First-principles data

* Cu2HfIn2Ni2Ti (P-4m2), Sn_In center (site 1 of 2), 1-in-8 replacement: DFT-PBEsol energy of substitution -0.3 eV
* Al2PAs (R3), Si substituting for P (site 1 of 2), 1 in 8: DFT-PBEsol energy of substitution 1.8 eV
* trigonal barium disilicide, Ta_Ba center, 1-in-9 replacement: rev-vdW-DF2 (remark: doubtful: it includes the strain energy of another functional's geometry) energy of substitution 3.0 eV
* AgScSn (P6_3mc), In_Sn center, 1-in-12 replacement: DFT-HSE06 (remark: doubtful) energy of substitution 0.5 eV
* AgAu4 (I4/mmm), Li_Ag center, 1-in-5 replacement: r²SCAN+SOC (remark: doubtful: it includes the strain energy of another functional's geometry) energy of substitution -1.0 eV
* HfS3Se5Sn3 (P3m1), As_S center (site 3 of 3), 1-in-9 replacement: r²SCAN+D3(BJ) (remark: doubtful: it includes the strain energy of another functional's geometry) energy of substitution 2.0 eV
* Cd2La2O2PSb (P4mm), N_O center, 1-in-8 replacement: DFT (LDA) (remark: doubtful: it includes the strain energy of another functional's geometry) energy of substitution 4.0 eV
* ordered InP0.5Sb0.5 (P-1), Ge_P center (6-fold site), 1-in-9 replacement: DFT-PBEsol energy of substitution 0.4 eV
* Hf3Zn3N (Fd-3m), Al substituting for Zn (12-fold site), 1 in 12: MACE-MPA-0 (machine-learned potential) energy of substitution -0.4 eV
* Ta2GaC MAX phase (P63/mmc), Sb substituting for Ga, 1 in 8: r²SCAN+D3(BJ) (remark: doubtful) energy of substitution 1.2 eV
* As8Se3 (R-3m), Br_Se center (6-fold site), 1-in-12 replacement: mBEEF (remark: doubtful: it includes the strain energy of another functional's geometry) energy of substitution 0.2 eV
* silver(II) sulfate (AgSO4) (P-1), P_S center, 1-in-6 replacement: DFT-HSE06 (remark: doubtful: it includes the strain energy of another functional's geometry) energy of substitution -1.8 eV
* Ba2PtSi (Amm2), Al_Si center, 1-in-8 replacement: PET-OMat-S (machine-learned potential) energy of substitution 0.5 eV
* Zr6GaBi (Pm-3), Sc substituting for Zr, 1 in 24: DFT-HSE06 energy of substitution -0.1 eV
* Mg7NiO8 (P4/mmm), In substituting for Mg (site 3 of 4), 1 in 28: DFT-PBEsol energy of substitution 3.5 eV
* Pd7W (I4/mmm), Au_Pd center (next to 8 Pd and 4 W), 1-in-28 replacement: r²SCAN+SOC (remark: doubtful: it includes the strain energy of another functional's geometry) energy of substitution 0.6 eV